NiAs-type platinum monobismuthide, (11-20) single crystal, transport along [0001], fully diffuse surface scattering (p = 0) by r²SCAN + a Boltzmann size-effect model (remark: not checked against measurements; its bulk resistivity comes from a calculation that missed its lab check) → electrical resistivity at T = 295 K for a square cross-section interconnect line with 5 nm width 45.6 μΩ cm, electrical resistivity at T = 295 K for a square cross-section interconnect line with 10 nm width 30.0 μΩ cm, electrical resistivity at T = 295 K for a square cross-section interconnect line with 20 nm width 21.8 μΩ cm
polar o-ZrO2 with 6.25% of the cations replaced by Ge, (001) film, in-plane biaxial strain -1%, a single quasi-random Zr30Ge2O64 configuration by r2SCAN meta-GGA (remark: not checked against measurements) → a-axis length 5.265 angstrom, b 5.003 angstrom, cell parameter c 5.112 angstrom
interstitial-type O defect near the boundary of non-crystalline HfO2 on non-crystalline In3GaZn2O8, 5.8 Å into the amorphous In3GaZn2O8 from interface 2, bonded to 1 O at charge +2, bonded to 1 Ga + 2 In + 1 Zn at charge -2 by HSE06 hybrid DFT (remark: one site in one model; the glass itself may hold the carrier; the defect moves or rebonds away from this site; not converged with the cell's size; this method missed its lab check) → thermodynamic charge-state transition energy (0/-2) measured from the valence band top of amorphous In3GaZn2O8 1.61 eV, energy from the 0/-2 transition level up to the amorphous In3GaZn2O8 CBM 0.65 eV, thermodynamic charge-state transition energy (0/-2) measured from the valence band top of amorphous HfO2 1.80 eV, energy from the 0/-2 transition level up to the amorphous HfO2 CBM 3.75 eV
an isolated pair of neutral P and Mn atoms, lowest electronic state found, relative to the separate atoms by scalar-relativistic Hartree-Fock (remark: not checked against measurements) → two-body interaction energy at 1.8 Å separation 3.226 eV, two-body interaction energy at 2 Å separation 1.209 eV
amorphous indium gallium zinc oxide with an atomic ratio of In:Ga:Zn = 5:1:3, O atom (bonded to 3 In and 1 Zn; 3.42 Å from the defect) at an O vacancy holding one H (charge -1; as H on metal; the missing O was bonded to 3 In and 1 Zn; nearest metals In at 1.9 Å, Zn at 2.3 Å, In at 2.3 Å, In at 2.5 Å and In at 3.7 Å) by r2SCAN meta-GGA (remark: not checked against measurements; a learned potential made the glass; it may ionize in a larger cell; metals trap two of the electrons, and in HSE06 such forms are almost never as stable as charge +1; without the cell's charged background, about 0.2 eV higher per unit of positive charge; with the core hole its sign may differ) → initial-state O 1s core-level shift (CLS) from the mean O binding energy in the defect-free film 0.16 eV, O 1s BE shift (initial state only, same atom, defective minus pristine) -0.03 eV
heavily doped SiGe (F-43m) with 3.12% substitution of Si by Al ([Al] = 7.3×10²⁰ cm⁻³), atomically ordered alloy, neutral dopants on a regular lattice, r2SCAN cell of the dopant-free crystal, SOC off by LAK on r²SCAN geometries (remark: the same calculation in HSE06 missed its lab check) → hole optical effective mass 0.340 m_e, unscreened plasma frequency 1.72 eV
InGaZnO4 (amorphous), Ga atom (bonded to 4 O; 3.12 Å from the defect) at an O vacancy holding two H (charge 0; as two H on metals; the missing O was bonded to 1 In, 1 Ga and 1 Zn; nearest metals Ga at 1.9 Å, Zn at 2.3 Å, In at 2.5 Å, Ga at 2.8 Å and Ga at 3.1 Å) by r2SCAN meta-GGA (remark: such values missed their lab check; a learned potential made the glass; includes a lasting rearrangement of the glass) → ⁷¹Ga QCC (C_Q) 16.8 MHz, quadrupolar asymmetry parameter ηQ 0.57
monoclinic (P21/c) HfO2 with Zr on 50% of the cation sites, with the dopants filling adjacent cation planes in turn, normal to the polar phase's b axis, stress-free, Hf16Zr16O64 cell by r²SCAN+rVV10 → lattice angle β 99.2 °, cell volume normalised by the number of cation sites 34.64 Å³
hydroxylated (-111) surface of monoclinic ZrO2, bearing 4.5 bridging OH groups per square nanometre, reaction O-H* + Ti(NMe2)4 → O-Ti(NMe2)3* + HNMe2 (first ligand exchange), periodic surface cell, 1.33 nm² by transition-state theory on r²SCAN+rVV10 (remark: this method missed its lab check on barriers) → base-10 logarithm of the rate constant (s⁻¹) at 100 °C, with the adsorbed state as the initial state 11.4, base-10 logarithm of the rate constant (s⁻¹) at 200 °C, with the adsorbed state as the initial state 11.7, base-10 logarithm of the rate constant (s⁻¹) at 300 °C, with the adsorbed state as the initial state 11.8, base-10 logarithm of the rate constant (s⁻¹) at 400 °C, with the adsorbed state as the initial state 12.0
clean tungsten (110) surface, reaction [S]* + SiH2I2 → I* + [S]SiH2I* at a full inhibitor layer of butanethiol (bound by BuSH → C4H9* + S* + ½ H2; 2.7 per nm²), 1.48 nm² periodic slab, gas held at 10 Pa by transition-state theory on r²SCAN+rVV10 (remark: not checked against measurements; with estimated vibrations) → log10 A (s⁻¹), reaction from the adsorbed state, 400 °C 12.9, log10[k(400 °C)/s⁻¹] for the adsorbed precursor state reacting 7.4
isolated Cd⁰–La⁰ atom pair, lowest electronic state found, unrestricted calculation by scalar-relativistic CCSD(T) (remark: unlike r2SCAN's) → difference between the numbers of majority- and minority-spin electrons at 0.6 Å 3, difference between the numbers of majority- and minority-spin electrons at 1 Å 3, difference between the numbers of majority- and minority-spin electrons at 1.5 Å 1, difference between the numbers of majority- and minority-spin electrons at 1.6 Å 1, difference between the numbers of majority- and minority-spin electrons at 1.8 Å 1, difference between the numbers of majority- and minority-spin electrons at 2 Å 1
wurtzite GaN [P63mc], Ir on Ga's site, net spin 1 μB at charge +1 and 2 μB at charge 0 by HSE06 + one-dimensional multiphonon theory (remark: from an extrapolated curve; other routes probably dominate; such values missed their lab check badly, and real capture can be far faster) → σp (direct multiphonon, 150 K, q = 0) 1.1e-21 cm², σp (direct multiphonon, 450 K, q = 0) 3.3e-20 cm², direct multiphonon hole capture coefficient at room temperature for the defect in charge state 0 5.1e-14 cm³/s, Ea(σp) near 300 K, q = 0 before capture 0.10 eV
GaAs (F-43m) with N on 6.25% of the As sites (1.4×10²¹ cm⁻³), periodic array of neutral dopants, at the undoped r2SCAN lattice, no spin-orbit coupling by r2SCAN meta-GGA (remark: not checked against measurements) → energy shift of the top of the valence band on doping, with the cores of the host atoms lined up -0.081 eV, retained spectral weight at the valence band maximum (VBM) 90 %, percentage contribution of nitrogen to the valence band maximum (VBM) 2.8 %, doping-induced conduction band edge shift (aligned at the host cores) -0.742 eV, spectral weight PKm(k) of the conduction band edge state 74 %, N contribution to the conduction band minimum 6.3 %
diamond (carbon), substitutional nitrogen impurity, neutral charge state, 1 unpaired electron, defect concentration 1 × 10²⁰ cm⁻³ by r²SCAN + T-matrix and Boltzmann transport (remark: this method missed its lab check; leaves out scattering by the defect's spin or reorientation) → mean phonon scattering rate at 4 THz due solely to defect-induced IFC changes 0.094 ns⁻¹, mean phonon scattering rate at 6 THz due solely to defect-induced IFC changes 0.52 ns⁻¹, mean phonon scattering rate at 8 THz due solely to defect-induced IFC changes 1.9 ns⁻¹, mean phonon scattering rate at 12 THz due solely to defect-induced IFC changes 16 ns⁻¹, mean phonon scattering rate at 16 THz due solely to defect-induced IFC changes 63 ns⁻¹, mean phonon scattering rate at 24 THz due solely to defect-induced IFC changes 54 ns⁻¹
gaseous AlMe(hfac), name: (hexafluoroacetylacetonato)(methyl)aluminium by ωB97X-D3(BJ) → centre-to-ligand Al–C distance 1.916 angstrom, centre-to-ligand Al–O distance 1.721 angstrom, ∠C–Al–O 127 °, ∠O–Al–O 106 °
reaction CN* → C* + N* on Si-terminated C49-TiSi2(021) (axes a < c < b) by RPBE//rev-vdW-DF2 (remark: not checked against measurements) → reaction energy for separately adsorbed reactants and products -1.13 eV
splitting of Mo(PF2)2(PF3)* into co-products Mo(PF2)(PF3)* and PF2* on the (110) face of molybdenum by harmonic transition-state theory on r²SCAN+rVV10//rev-vdW-DF2 (remark: the same calculation in rev-vdW-DF2 missed its lab check on barriers; a ligand is bound by another atom than usual; further bonds break past the saddle) → log10 of the forward rate constant in s⁻¹ at 200 °C 5.5, log10 of the forward rate constant in s⁻¹ at 300 °C 6.7, log10 of the forward rate constant in s⁻¹ at 400 °C 7.6
amorphous indium gallium zinc oxide with an atomic ratio of In:Ga:Zn = 1:3:2, Zn atom (bonded to 4 O at 1.92 to 2.13 Å), non-defective cell, melt-quench realization 5 by LAK on r²SCAN geometries (remark: such values missed their lab check; a learned potential made the glass) → ⁶⁷Zn C_Q 22.4 MHz
YNi4P2 [P42/mnm], r2SCAN structure by HSE06 + Boltzmann transport with a constant relaxation time (remark: the same calculation in r2SCAN missed its lab check on Hall coefficients for a constant mean free path) → ordinary low-field Hall coefficient RH for B ∥ a at 295 K (negative for electrons) 3.49 ×10⁻¹⁰ m³/C, initial slope dρ_H/dB of the ordinary Hall resistivity at 295 K for B ∥ c (negative if electron-like) 7.96 ×10⁻¹⁰ m³/C, ordinary Hall coefficient R0 in the weak-field limit at 295 K, averaged over directions (negative for electron-like carriers) 4.98 ×10⁻¹⁰ m³/C
amorphous TiO2 surface with an OH density of 4.1 nm⁻², bis(ethylcyclopentadienyl)ruthenium adsorbed on a full inhibitor layer of acetylacetone (enol) (bound by Hacac + OH* → C5H7O2* + H2O; 2.0 per nm²), less one molecule per cell,, simulation cell cross-section 1.46 nm² by optB88-vdW//r²SCAN+rVV10 (remark: not checked against measurements; one patch of a glass that a learned potential made) → molecular E_ads, negative for exothermic adsorption -1.22 eV
atomic P adsorbed on Ru(0001) by rev-vdW-DF2 → net Bader charge of the adsorbate -0.14 e, work function shift on adsorption at 1 adsorbate per 1.02 nm² 0.01 eV, largest harmonic frequency of the adsorbed species 335 cm⁻¹
isolated Cu adatom on Cu(110) biaxially compressed by 3% by DFT (PBEsol) (remark: not checked against measurements) → adatom migration barrier for hopping in the most favourable direction 0.261 eV, activation energy for adatom hopping in the second easiest direction 1.218 eV
amorphous Ga2O3, O atom (bonded to 3 Ga; 3.14 Å from the defect) at an O vacancy (charge 0; the missing O was bonded to 3 Ga; nearest metals Ga at 1.5 Å, Ga at 1.7 Å, Ga at 2.2 Å, Ga at 3.3 Å and Ga at 3.5 Å) by HSE06 on r²SCAN geometries (remark: such values missed their lab check; a learned potential made the glass) → ¹⁷O quadrupolar coupling constant C_Q 6.12 MHz
the aqueous cleavage of the Al-N bond of [Al(OH)3-NH2]⁻ (a cluster model of AlN in an alkali) by H2O2 (keeping its O-O bond), 3 further explicit waters, etchant at 1 mol/L, a path on which the metal first binds the new group by ωB97M-V/SMD//B3LYP-D4 (remark: this method missed its lab check; the metal has fewer neighbors than in many solids, so may react far more easily than its film; the metal may hold too few waters; ωB97M-V's barriers on metals are below measured ones) → gas-phase electronic energy term in the Gibbs free energy barrier ΔG‡ at 25 °C 128.0 kJ mol⁻¹, continuum solvation component of the Gibbs free energy barrier at 25 °C -77.0 kJ mol⁻¹, vibrational zero-point term in the activation Gibbs energy at T = 25 °C -6.1 kJ mol⁻¹, thermal enthalpy term in the activation free energy at 25 °C 0.2 kJ mol⁻¹, contribution of the entropy of activation to ΔG‡ at 25 °C (−TΔS‡) -2.4 kJ mol⁻¹
decomposition of the BO adsorbate to B and O adatoms on silicon-terminated tetragonal WSi2(112) by harmonic transition-state theory on RPBE//rev-vdW-DF2 (remark: an adsorbed atom has sunk below the surface; the surface itself rearranges; a lower path, on which other bonds change too, may exist; the barrier may be too low, as DFT didn't follow the whole path) → base-10 logarithm of the per-site reverse rate constant in s⁻¹ at 300 °C and unit coverages 1.0
CNH* dissociation to CN* + H* on Si-terminated RhSi(011), a MnP-type structure indexed with b < a < c by r²SCAN+rVV10//rev-vdW-DF2 (remark: not checked against measurements) → reaction energy for separately adsorbed reactants and products -0.15 eV
first transition state in the aqueous cleavage of the Al-O bond of [Al(OH)3-OSi(OH)3]⁻ (a cluster model of a silicate of Al) by H3PO4, 3 further explicit waters, etchant at 1 mol/L, a path on which the metal first binds the new group; at this point: Al-O forms by ωB97M-V/SMD//B3LYP-D4 → Al-O Wiberg bond order (bond to the leaving group) 0.57, central Al atomic charge (IAO) 1.50 e, leaving O atom charge (IAO) -1.07 e, Al-O Wiberg bond order (forming bond) 0.15
the aqueous cleavage of the Ge-Ge bond of GeH2(GeH3)-GeH3 (a cluster model of germanium) by HO2⁻ (keeping its O-O bond), 3 further explicit waters, etchant at 1 mol/L, direct path with no adduct by PBE0-D3(BJ)/SMD//B3LYP-D4 (remark: this method missed its lab check; no saddle was found, so a constrained structure stands in for it; a structure keeps a stray imaginary mode) → free energy of activation for step 1 (Ge-Ge bond rupture with Ge-O bond formation) relative to the separate reactants at 25 °C 102.9 kJ mol⁻¹
alpha-aluminum fluoride [No. 167], tungsten dopant on an aluminum site by DD-RSH-CAM (remark: spin-orbit coupling matters here, and is left out; less sure for a partly filled d or f shell; the host's gap may be too wide) → trap level Et − Ev (+/2+) 5.79 eV, trap depth Ec − Et (+/2+) 9.73 eV, trap level Et − Ev (0/+) 8.39 eV, trap depth Ec − Et (0/+) 7.12 eV, trap level Et − Ev (2−/0) 13.53 eV, trap depth Ec − Et (2−/0) 1.98 eV
Al0.67Sc0.33N (wurtzite), Gd content 8.33% of cation sites, cell and ions relaxed to zero stress, one Al28Sc16Gd4N48 SQS cell, single ferroelectric domain by HSE06 hybrid DFT (remark: the same calculation in r2SCAN+rVV10 missed its lab check) → piezoelectric tensor component d33 24.4 pm/V, piezoelectric tensor component d31 -9.2 pm/V, piezoelectric tensor component d15 -3.0 pm/V, d33,f with in-plane substrate clamping, along c 12.51 pm/V
gaseous ReO2Br, name: bromodioxorhenium by r²SCAN-D4//ωB97X-D3(BJ) → S–T gap E_triplet − E_singlet (without ZPVE) 0.25 eV
silicon carbide [No. 186], V_C at the Si-core 30° Shockley partial dislocation on the basal plane, 4H polytype, Burgers vector 1/3⟨1-100⟩, line along ⟨11-20⟩, glide plane (0001), core structure: glide set, with its core atoms paired along the line, one defect per 12.3 Å of line by HSE06 on r²SCAN geometries (remark: not checked against measurements) → lowest-formation-energy charge state in the dislocation core, EF at midgap 0.00 e, thermodynamically stable defect charge state in bulk, midgap Fermi level 2 e, ε(+2/+1) − E_VBM,bulk at the core 1.04 eV, ε(+1/0) − E_VBM,bulk at the core 1.11 eV, ε(0/-1) − E_VBM,bulk at the core 2.76 eV, charge transition level ε(+2/+1) in the bulk, relative to the VBM 1.67 eV